Computed values

With r2SCAN ΔSCF on r2SCAN+rVV10 geometries, we obtain for an F atom (bonded to Ti of the surface; F-surface Ti 1.75 Å) of reacted XeF2 (split into Xe (with no bond to the surface) and 2 × F (on Ti)) on bare anatase TiO2(101) (coverage 0.86 per nm²) (remark: its lab check passed, but had no case like this; other products may be lower) a core-level F 1s binding energy (from the vacuum level of the adsorbate-free surface, calibrated to one measured line) of 689.72 eV.

Calculations on an F atom (bonded to W, and to 2 Co of the surface) of intact adsorbed WF6 on bare Co(0001) surface (coverage = 1.19/nm2) with PBEsol ΔSCF on r2SCAN+rVV10 geometries (remark: its lab check passed, but had no case like this; partly dissociated, with a bond stretched by over 18%) yield a core-level F 1s binding energy (from the Fermi level, calibrated to one measured line) of 683.76 eV.

With r2SCAN ΔSCF on r2SCAN+rVV10 geometries, we obtain for an F atom (bonded to Al of the surface) of reacted hexafluoroacetylacetone (enol) (split into C5H2F5O2 (on Al and N) and F (on Al)) on bare AlN(10-10) surface (coverage = 1.08/nm2) (remark: its lab check passed, but had no case like this; other products may be lower) a core-level F 1s binding energy (from the vacuum level of the adsorbate-free surface, calibrated to one measured line) of 688.72 eV.

With r2SCAN ΔSCF on r2SCAN+rVV10 geometries, we obtain for a surface F atom (bonded to Al, and to Al of the adsorbate; 0.3 Å above the adsorbate-free surface's top heavy atom) beside intact adsorbed AlMe2(OiPr) on amorphous Al2O3 with 7.2 F per nm² (coverage 0.90 per nm²) (remark: its lab check passed, but had no case like this; one small patch, and a learned potential made the glass; the surface is metastable, as it has a lower form; a bond of the surface opens) a core-level F 1s binding energy (from the vacuum level of the adsorbate-free surface, calibrated to one measured line) of 693.36 eV.

Calculations on an F atom (in F5W; bonded to W; one of 5 alike) of reacted WF6 (split into F5W (on N) and F (on Si)) on a-Si<sub>3</sub>N<sub>4</sub> with 4.3 F/nm² and 4.3 NH/nm² (coverage = 0.86/nm2) with PBEsol ΔSCF on r2SCAN+rVV10 geometries (remark: its lab check passed, but had no case like this; one small patch, and a learned potential made the glass; the surface is metastable, as it has a lower form; other products may be lower; less sure, as electrons probably drifted into a level that the hole pulls down) yield a core-level F 1s binding energy (from the vacuum level of the adsorbate-free surface, calibrated to one measured line) of 690.68 eV.

Calculations on an F atom (bonded to C) of intact adsorbed CH2F2 on hydroxylated monoclinic HfO2(-111), with 2.3 terminal OH and 2.3 bridging OH per nm² (coverage 0.76 per nm²) with PBEsol ΔSCF on r2SCAN+rVV10 geometries (remark: its lab check passed, but had no case like this) yield a core-level F 1s binding energy (from the vacuum level of the adsorbate-free surface, calibrated to one measured line) of 693.07 eV.

Calculations on an added F atom (bonded to 2 Al at 1.82 to 1.88 Å with an angle of 166°; 2.9 Å into the amorphous Al2O3 from the interface) at an O vacancy with added 2 F (charge 0; 2.3 Å into the amorphous Al2O3 from the interface) in a stack of amorphous InGaZnO<sub>4</sub> capped with amorphous Al<sub>2</sub>O<sub>3</sub> with PBEsol ΔSCF on HSE06 geometries (remark: atoms' shifts narrowly missed their lab check; one small model of the interface) yield a core-level F 1s binding energy (on a scale that puts the mean O 1s line of the amorphous Al2O3 at 531 eV, calibrated to one measured line of each element) of 685.86 eV.

With r2SCAN ΔSCF on r2SCAN+rVV10 geometries, we obtain for an F atom (bonded to Ga of the surface; F-surface Ga 1.74 Å) of reacted NF3 (split into N2 (with N from the slab, on Ga) and 3 × F (on Ga)) on bare GaN(10-10) (coverage 1.01 per nm²) (remark: its lab check passed, but had no case like this; other products may be lower) a core-level F 1s binding energy (from the vacuum level of the adsorbate-free surface, calibrated to one measured line) of 689.04 eV.

Calculations on an F atom (in F4W; bonded to W; F-W 1.93 Å; one of 2 alike) of the adsorbed product of the step WF5* → WF4* + F* (earlier: WF6 dissociates at its bond to F) on p(2×2) asymmetric-dimer reconstruction of clean Ge(100) (coverage = 0.78/nm2) with r2SCAN ΔSCF on r2SCAN+rVV10 geometries (remark: its lab check passed, but had no case like this; the product may have lower forms; less sure, as electrons probably drifted into a level that the hole pulls down) yield a core-level F 1s binding energy (from the vacuum level of the adsorbate-free surface, calibrated to one measured line) of 688.63 eV.

With PBEsol ΔSCF on HSE06+D3(BJ) geometries, we obtain for an added F atom (bonded to 1 H at 1.08 Å; 1.3 Å into the amorphous SiO2 from the interface) at an S vacancy with added 2 F (charge -1; spin moment 1 μB; 0.7 Å into the monolayer MoS2 from the interface) in a stack of a-SiO<sub>2</sub>-coated MoS<sub>2</sub> monolayer (remark: atoms' shifts narrowly missed their lab check; one small model of the interface; the mean of any spin-split line; includes a wider rearrangement of the stack; atoms move off their sites) a core-level F 1s binding energy (from the valence band maximum of monolayer MoS2, calibrated to one measured line) of 682.76 eV.

With PBEsol ΔSCF on r2SCAN+rVV10 geometries, we obtain for an F atom (in C2F3O2; bonded to C; one of 2 alike) of the adsorbed product of the step OH* + CF3COOH → O2CCF3* + H2O on hydroxylated bixbyite Y2O3(111), with 3.1 bridging OH per nm² (coverage 0.52 per nm²) (remark: its lab check passed, but had no case like this; the product may have lower forms) a core-level F 1s binding energy (from the vacuum level of the adsorbate-free surface, calibrated to one measured line) of 693.13 eV.

Calculations on an F atom (bonded to Si of the surface; one of 3 alike) of reacted ClF3 (split into Cl (on Si) and 3 × F (on Si)) on Si<sub>0.5</sub>Ge<sub>0.5</sub>(100)-(2×1) slab whose dimer atoms each carry one Cl (coverage = 0.82/nm2) with r2SCAN ΔSCF on r2SCAN+rVV10 geometries (remark: one random arrangement of the alloy; other products may be lower) yield a core-level F 1s binding energy (from the vacuum level of the adsorbate-free surface, calibrated to one measured line) of 691.90 eV.

With PBEsol ΔSCF on r2SCAN+rVV10 geometries, we obtain for an F atom (bonded to C; one of 6 alike) of intact adsorbed hexafluoroacetylacetone (enol) on TiN(111) slab capped by a complete layer of NH in place of the next N plane (coverage = 1.08/nm2) (remark: its lab check passed, but had no case like this; an idealized termination; a bond of the surface opens) a core-level F 1s binding energy (from the Fermi level, calibrated to one measured line) of 688.06 eV.

With HSE06 ΔSCF, we obtain for an added F atom (bonded to 1 Zr at 2.07 Å and 1 Hf at 2.17 Å with an angle of 123°; 0.7 Å into the orthorhombic Hf0.5Zr0.5O2 from the interface) at an O vacancy with added F (charge +1; 0.7 Å into the orthorhombic Hf0.5Zr0.5O2 from the interface) in a stack of orthorhombic-phase (100) Hf<sub>0.5</sub>Zr<sub>0.5</sub>O<sub>2</sub> on top of a-SiO<sub>2</sub> (remark: atoms' shifts narrowly missed their lab check; one small model of the interface; the alloy is an ordered stand-in) a core-level F 1s binding energy (from the valence band maximum of orthorhombic Hf0.5Zr0.5O2, calibrated to one measured line) of 682.70 eV.

With PBEsol ΔSCF on r2SCAN+rVV10 geometries, we obtain for an F atom (bonded to 3 Ta of the surface; one of 2 alike) of reacted WF6 (split into F4W (on Ta) and 2 × F (on Ta)) on bare Ta(110) (coverage 0.81 per nm²) (remark: its lab check passed, but had no case like this; other products may be lower) a core-level F 1s binding energy (from the Fermi level, calibrated to one measured line) of 685.48 eV.

With r2SCAN ΔSCF on r2SCAN+rVV10 geometries, we obtain for an F atom (bonded to C; F-C 1.42 Å; one of 3 alike) of intact adsorbed hexafluorobutadiene on distorted cubic TaN(100) without adsorbates (coverage = 0.65/nm2) (remark: its lab check passed, but had no case like this; the thin slab distorts; the surface is metastable, as it has a lower form; the slab is probably too thin, so it may be 0.4 eV off; at best metastable, as a reacted form is lower) a core-level F 1s binding energy (from the Fermi level, calibrated to one measured line) of 686.41 eV.

With PBEsol ΔSCF on r2SCAN+rVV10 geometries, we obtain for an F atom (in F4S, which has no bond to the surface; bonded to S; one of 2 alike) of reacted SF6 (split into F4S (with no bond to the surface) and 2 × F (on Si)) on NH<sub>2</sub>- and H-passivated Si(100)-2×1 (one of each per dimer, NH<sub>2</sub> lining one side of the row and H the other) (coverage = 0.85/nm2) (remark: its lab check passed, but had no case like this; other products may be lower; less sure, as electrons probably drifted into a level that the hole pulls down) a core-level F 1s binding energy (from the vacuum level of the adsorbate-free surface, calibrated to one measured line) of 692.22 eV.

Calculations on an F atom (bonded to Cl, and to Zr of the surface; one of 2 alike) of intact adsorbed ClF3 on clean (-111) face of ZrO<sub>2</sub> in the monoclinic phase (coverage = 0.75/nm2) with r2SCAN ΔSCF on r2SCAN+rVV10 geometries (remark: its lab check passed, but had no case like this; at best metastable, as a reacted form is lower; less sure, as electrons probably drifted into a level that the hole pulls down) yield a core-level F 1s binding energy (from the vacuum level of the adsorbate-free surface, calibrated to one measured line) of 689.79 eV.